Si(100)-(2×1), with one H on each dimer atom, carrying the product of Mo(cht)(CO)3 → Mo(cht)(CO)2* + CO, H2 adsorbed, 1.18 nm² cell / transition-state theory on HSE06-D3(BJ)//r²SCAN+rVV10 (remark: not checked against measurements) / base-10 logarithm of the rate constant for desorption of the intact molecule in s⁻¹ at 150 °C 12.4 / base-10 logarithm of the rate constant for desorption of the intact molecule in s⁻¹ at 250 °C 12.3 / base-10 logarithm of the rate constant for desorption of the intact molecule in s⁻¹ at 350 °C 12.3 / base-10 logarithm of the rate constant for desorption of the intact molecule in s⁻¹ at 450 °C 12.3
bare TiN(100), (cyclopentadienyl)indium adsorbed on a full inhibitor layer of aniline (bound by aniline → C6H6N* + ½ H2; 4.5 per nm²), less one molecule per cell,, 1.78 nm² cell / r²SCAN+rVV10 (remark: its electronic state is in doubt) / d(In_mol···C_inh), shortest 3.68 Å / Δz of the precursor's In from the undisturbed layer's top heavy atom, positive above it 1.7 Å / net charge of the adsorbed molecule by Bader charge analysis 0.01 e
bare Ru(0001) surface, bis(cyclopentadienyl)dimethylhafnium adsorbed on a full inhibitor layer of butanal (bound by butanal → C4H7O* + ½ H2; 3.8 per nm²), less one molecule per cell,, 1.57 nm² periodic slab model / transition-state theory on rev-vdW-DF2//r²SCAN+rVV10 (remark: not checked against measurements; the inhibitors move aside, over an unknown barrier; with estimated vibrations) / activation energy for molecular desorption from the Arrhenius equation at 250 °C 0.66 eV / base-10 logarithm of the rate constant for desorption of the intact molecule in s⁻¹ at 150 °C 9.9 / base-10 logarithm of the rate constant for desorption of the intact molecule in s⁻¹ at 250 °C 11.4 / base-10 logarithm of the rate constant for desorption of the intact molecule in s⁻¹ at 350 °C 12.4
amorphous HfO2 with 6.7 OH per nm², reaction GaCl3 → GaCl2* + Cl* at a full inhibitor layer of (dimethylamino)trimethylsilane (bound by SiMe3(NMe2) + H* → SiC3H9* + C2H7N; 2.5 per nm²), 1.19 nm² cell, gas at 10 Pa / transition-state theory on HSE06-D3(BJ)//r²SCAN+rVV10 (remark: not checked against measurements; one patch of a glass that a learned potential made; the product can fall back, so it assumes a further step that takes 1 s; with estimated vibrations) / log10(r_net / s⁻¹) per site at 150 °C, competing reactions neglected -15.3 / log10(r_net / s⁻¹) per site at 250 °C, competing reactions neglected -12.3 / log10(r_net / s⁻¹) per site at 350 °C, competing reactions neglected -10.2